DFT results

amorphous MoO₃ slab with a surface OH density of 4.1 per nm², modeling the native oxide on molybdenum, reaction EtOH → OEt* + H* (by O-H scission; EtOH = ethanol), 1.46 nm² slab cell, gas phase at 10 Pa by transition-state theory on r2SCAN+rVV10 (remark: this method missed its lab check on sticking probabilities; a lower path may exist; one patch of a glass that a learned potential made; the product can fall back, so it assumes a further step that takes 1 s; with estimated vibrations) → log10(r_net / s⁻¹) per site at 150 °C, competing reactions neglected -4.5, log10(r_net / s⁻¹) per site at 250 °C, competing reactions neglected -5.9, log10(r_net / s⁻¹) per site at 350 °C, competing reactions neglected -7.2, log10(r_net / s⁻¹) per site at 450 °C, competing reactions neglected -8.0
non-crystalline Si₃N₄ with 4.3 surface NH₂ and 4.3 surface NH per square nanometer, reaction N-H* + Ru(tmm)(CO)3 → N-Ru(CO)3(tmm·H)* (Ru(tmm)(CO)3 = tricarbonyl(trimethylenemethane)ruthenium) at a full inhibitor layer of methanesulfonic acid (bound by MeSO3H + NH2* → CH3SO3* + NH3; 3.4 per nm²), 1.16 nm² slab cell, gas phase at 10 Pa by transition-state theory on ωB97M-V//r2SCAN+rVV10 (remark: not checked against measurements; a higher saddle may lie on the way; from a constrained structure, not a true saddle; its edge-sharing tetrahedra may be unusually reactive; one patch of a glass that a learned potential made; the product can fall back, so it assumes a further step that takes 1 s; the slab has a lower form; the true top may be higher; with estimated vibrations) → log10(r_net / s⁻¹) per site at 150 °C, competing reactions neglected -27.9, log10(r_net / s⁻¹) per site at 250 °C, competing reactions neglected -22.7, log10(r_net / s⁻¹) per site at 350 °C, competing reactions neglected -19.8
a-SiO₂ with an OH site density of 4.1 sites/nm², reaction AlMe2(OiPr) → AlC4H10O* + CH3* (AlMe2(OiPr) = isopropoxodimethylaluminium), 1.45 nm² slab cell, gas phase at 10 Pa by transition-state theory on rev-vdW-DF2//r2SCAN+rVV10 (remark: this method missed its lab check on sticking probabilities; one patch of a glass that a learned potential made; the adsorbed and transition states count from slightly different forms of the surface; the slab has a lower form; with estimated vibrations) → log10(r_net / s⁻¹) per site at 150 °C, competing reactions neglected -30.3, log10(r_net / s⁻¹) per site at 250 °C, competing reactions neglected -23.2, log10(r_net / s⁻¹) per site at 350 °C, competing reactions neglected -20.0, log10(r_net / s⁻¹) per site at 450 °C, competing reactions neglected -17.7
a-TiO₂ with an OH site density of 4.1 sites/nm², reaction O-H* + Ru(cymene)(chd) → O-Ru(cymene)(chd·H)* (Ru(cymene)(chd) = (1,3-cyclohexadiene)(p-cymene)ruthenium), 1.46 nm² slab cell, gas phase at 10 Pa by transition-state theory on HSE06-D3(BJ)//r2SCAN+rVV10 (remark: r2SCAN+rVV10 missed its lab check on sticking probabilities; a lower path may exist; one patch of a glass that a learned potential made; the product can fall back, so it assumes a further step that takes 1 s) → log10(r_net / s⁻¹) per site at 150 °C, competing reactions neglected 2.4, log10(r_net / s⁻¹) per site at 250 °C, competing reactions neglected 0.8, log10(r_net / s⁻¹) per site at 350 °C, competing reactions neglected -1.8, log10(r_net / s⁻¹) per site at 450 °C, competing reactions neglected -3.8
bare Ru(0001) slab, reaction HfCp(NMe2)3 → C11H22HfN3* + H* (by C-H scission; HfCp(NMe2)3 = (cyclopentadienyl)tris(dimethylamido)hafnium) at a full inhibitor layer of benzenethiol (bound by PhSH → C6H5* + S* + ½ H2; 1.9 per nm²), 1.57 nm² slab cell, gas phase at 10 Pa by transition-state theory on rev-vdW-DF2//r2SCAN+rVV10 (remark: not checked against measurements; a product has no bond to the surface, and might desorb; assumes that the H is carried off; the inhibitors move aside, over an unknown barrier; with estimated vibrations) → log10(r_net / s⁻¹) per site at 150 °C, competing reactions neglected -21.0, log10(r_net / s⁻¹) per site at 250 °C, competing reactions neglected -18.3, log10(r_net / s⁻¹) per site at 350 °C, competing reactions neglected -16.5
bare W(110), reaction SiMe2(C2H4CF3)(NMe2) → SiC6H13NF3* + CH3* (SiMe2(C2H4CF3)(NMe2) = (dimethylamino)dimethyl(3,3,3-trifluoropropyl)silane), 1.13 nm² cell, gas at 10 Pa by transition-state theory on optB88-vdW//r2SCAN+rVV10 (remark: r2SCAN+rVV10 missed its lab check on sticking probabilities; with estimated vibrations) → log10(r_net / s⁻¹) per site at 150 °C, competing reactions neglected -0.2, log10(r_net / s⁻¹) per site at 250 °C, competing reactions neglected -0.9, log10(r_net / s⁻¹) per site at 350 °C, competing reactions neglected -1.3, log10(r_net / s⁻¹) per site at 450 °C, competing reactions neglected -1.6
a-Al₂O₃ with an OH site density of 7.2 sites/nm², reaction Mo(C6H6)2 → Mo(C6H6)* + C6H6 at a full inhibitor layer of aniline (bound by aniline + OH* → C6H6N* + H2O; 4.5 per nm²), 1.11 nm² slab cell, gas phase at 10 Pa by transition-state theory on r2SCAN+rVV10 (remark: not checked against measurements; a structure isn't fully relaxed; a surface atom is drawn up, over an unknown barrier; from a constrained structure, not a true saddle; one patch of a glass that a learned potential made; the final products' energy is unknown; the slab has a lower form; with estimated vibrations) → log10(r_net / s⁻¹) per site at 150 °C, competing reactions neglected -107.6, log10(r_net / s⁻¹) per site at 250 °C, competing reactions neglected -86.9, log10(r_net / s⁻¹) per site at 350 °C, competing reactions neglected -72.8
amorphous HfO2 with 6.7 OH per nm², reaction O-H* + HfCl4 → O-HfCl3* + HCl at a full inhibitor layer of hexanethiol (bound by HexSH + OH* → C6H13S* + H2O; 4.2 per nm²), less one molecule per cell,, 1.19 nm² cell, gas at 10 Pa by transition-state theory on ωB97M-V//r2SCAN+rVV10 (remark: not checked against measurements; a higher saddle may lie on the way; an unconfirmed saddle; one patch of a glass that a learned potential made; the separated products may be too high; with estimated vibrations) → log10(r_net / s⁻¹) per site at 150 °C, competing reactions neglected 1.6, log10(r_net / s⁻¹) per site at 250 °C, competing reactions neglected 3.6, log10(r_net / s⁻¹) per site at 350 °C, competing reactions neglected 4.0
clean TiN (100) facet, reaction Ru(EtCp)(dmpd) → Ru(dmpd)* + EtCp* (Ru(EtCp)(dmpd) = (2,4-dimethylpentadienyl)(ethylcyclopentadienyl)ruthenium) at a full inhibitor layer of butanethiol (bound by BuSH → C4H9S* + ½ H2; 5.6 per nm²), 1.78 nm² slab cell, gas phase at 10 Pa by transition-state theory on rev-vdW-DF2//r2SCAN+rVV10 (remark: not checked against measurements; a structure isn't fully relaxed; a surface atom is drawn up, over an unknown barrier; from a constrained structure, not a true saddle; its electronic state is in doubt; the final products' energy is unknown; the inhibitors move aside, over an unknown barrier; the reference layer relaxed to a lower form; with estimated vibrations) → log10(r_net / s⁻¹) per site at 150 °C, competing reactions neglected -91.9, log10(r_net / s⁻¹) per site at 250 °C, competing reactions neglected -74.6, log10(r_net / s⁻¹) per site at 350 °C, competing reactions neglected -62.8
amorphous WO₃ with 4.1 OH/nm² (model of the native oxide on W), reaction Ru(dmpd)2 → C14H21Ru* + H* (by C-H scission; Ru(dmpd)2 = bis(2,4-dimethylpentadienyl)ruthenium), 1.46 nm² slab cell, gas phase at 10 Pa by transition-state theory on rev-vdW-DF2//r2SCAN+rVV10 (remark: this method missed its lab check on sticking probabilities; a higher saddle may lie on the way; a structure isn't fully relaxed; an unconfirmed saddle; an upper limit; one patch of a glass that a learned potential made; the product can fall back, so it assumes a further step that takes 1 s; with estimated vibrations) → log10(r_net / s⁻¹) per site at 150 °C, competing reactions neglected -21.2, log10(r_net / s⁻¹) per site at 250 °C, competing reactions neglected -19.8, log10(r_net / s⁻¹) per site at 350 °C, competing reactions neglected -18.9, log10(r_net / s⁻¹) per site at 450 °C, competing reactions neglected -18.2
bare Pt(111) slab, reaction MoO2Cl2 → MoO2Cl* + Cl* at a full inhibitor layer of acetylacetone (enol) (bound by Hacac → C5H7O2* + ½ H2; 2.4 per nm²), less one molecule per cell,, 1.67 nm² slab cell, gas phase at 10 Pa by transition-state theory on r2SCAN+rVV10 (remark: not checked against measurements; the product can fall back, so it assumes a further step that takes 1 s; with estimated vibrations) → log10(r_net / s⁻¹) per site at 250 °C, competing reactions neglected -0.1, log10(r_net / s⁻¹) per site at 400 °C, competing reactions neglected -0.1, log10(r_net / s⁻¹) per site at 550 °C, competing reactions neglected -1.8
bare Mo(110) slab, reaction MeSO3H → O3SMe* + H* (by O-H scission; MeSO3H = methanesulfonic acid), 1.12 nm² slab cell, gas phase at 10 Pa by transition-state theory on rev-vdW-DF2//r2SCAN+rVV10 (remark: this method missed its lab check on sticking probabilities; a lower, reacted state exists; an upper limit; no saddle was found) → log10(r_net / s⁻¹) per site at 150 °C, competing reactions neglected 4.4, log10(r_net / s⁻¹) per site at 250 °C, competing reactions neglected 4.4, log10(r_net / s⁻¹) per site at 350 °C, competing reactions neglected 4.3, log10(r_net / s⁻¹) per site at 450 °C, competing reactions neglected 4.3
AlN(0001) with 75% of the surface Al atoms bearing NH₂ and 25% bearing NH₃, reaction N-H* + Hf(MeCp)2Me(OMe) → N-Hf(MeCp)2Me* + MeOH (with that N pulled off the surface, so that the unit has no bond to the surface; Hf(MeCp)2Me(OMe) = methoxo(methyl)bis(methylcyclopentadienyl)hafnium), 1.00 nm² slab cell, gas phase at 10 Pa by transition-state theory on r2SCAN+rVV10 (remark: this method missed its lab check on sticking probabilities; a higher saddle may lie on the way; a product has no bond to the surface, and might desorb; the polar slab has an unscreened field; with estimated vibrations) → log10(r_net / s⁻¹) per site at 150 °C, competing reactions neglected -21.7, log10(r_net / s⁻¹) per site at 250 °C, competing reactions neglected -17.9, log10(r_net / s⁻¹) per site at 350 °C, competing reactions neglected -15.3, log10(r_net / s⁻¹) per site at 450 °C, competing reactions neglected -13.4
Si₀.₅Ge₀.₅(100)-p(2×2) (bare surface, buckled dimers), reaction Ge2H6 → GeH2(GeH3)* + H*, 1.22 nm² slab cell, gas phase at 10 Pa by transition-state theory on rev-vdW-DF2//r2SCAN+rVV10 (remark: this method missed its lab check on sticking probabilities; a lower path may exist; one random arrangement of the alloy; the product can fall back, so it assumes a further step that takes 1 s) → log10(r_net / s⁻¹) per site at 150 °C, competing reactions neglected 3.4, log10(r_net / s⁻¹) per site at 250 °C, competing reactions neglected 2.7, log10(r_net / s⁻¹) per site at 350 °C, competing reactions neglected 1.2, log10(r_net / s⁻¹) per site at 450 °C, competing reactions neglected -0.6
pristine C54-TiSi₂(001), reaction Ru(tmm)(CO)3 → Ru(tmm)(CO)2* + CO* (Ru(tmm)(CO)3 = tricarbonyl(trimethylenemethane)ruthenium) at a full inhibitor layer of acetylacetone (enol) (bound by Hacac → C5H7O2* + H*; 2.6 per nm²), less one molecule per cell,, 1.57 nm² slab cell, gas phase at 10 Pa by transition-state theory on optB88-vdW//r2SCAN+rVV10 (remark: not checked against measurements; from a constrained structure, not a true saddle; other bonds change too; the inhibitors move aside, over an unknown barrier; the product can fall back, so it assumes a further step that takes 1 s; the slab has a lower form; with estimated vibrations) → log10(r_net / s⁻¹) per site at 150 °C, competing reactions neglected 4.2, log10(r_net / s⁻¹) per site at 250 °C, competing reactions neglected 3.8, log10(r_net / s⁻¹) per site at 350 °C, competing reactions neglected 1.2
bare Cu(111), reaction HfCp(NMe2)3 → C11H22HfN3* + H* (by C-H scission; HfCp(NMe2)3 = (cyclopentadienyl)tris(dimethylamido)hafnium) at a full inhibitor layer of butylamine (bound by BuNH2 → C4H10N* + ½ H2; 6.1 per nm²), less one molecule per cell,, 1.48 nm² cell, gas at 10 Pa by transition-state theory on rev-vdW-DF2//r2SCAN+rVV10 (remark: not checked against measurements; a higher saddle may lie on the way; a product has no bond to the surface, and might desorb; a surface atom is drawn up, over an unknown barrier; an unconfirmed saddle; assumes that the H is carried off; with estimated vibrations) → log10(r_net / s⁻¹) per site at 150 °C, competing reactions neglected -25.1, log10(r_net / s⁻¹) per site at 250 °C, competing reactions neglected -20.8, log10(r_net / s⁻¹) per site at 350 °C, competing reactions neglected -17.9
hydroxylated m-ZrO₂(1̄11) surface (4.5 bridging OH/nm²), reaction MoCl5 → MoCl4* + Cl* at a full inhibitor layer of acetic acid (bound by AcOH + OH* → C2H3O2* + H2O; 4.5 per nm²), 1.33 nm² slab cell, gas phase at 10 Pa by transition-state theory on rev-vdW-DF2//r2SCAN+rVV10 (remark: not checked against measurements; a higher saddle may lie on the way; a surface atom is drawn up, over an unknown barrier; an unconfirmed saddle; other bonds change too; the product can fall back, so it assumes a further step that takes 1 s; with estimated vibrations) → log10(r_net / s⁻¹) per site at 250 °C, competing reactions neglected -7.3, log10(r_net / s⁻¹) per site at 400 °C, competing reactions neglected -6.3, log10(r_net / s⁻¹) per site at 550 °C, competing reactions neglected -7.3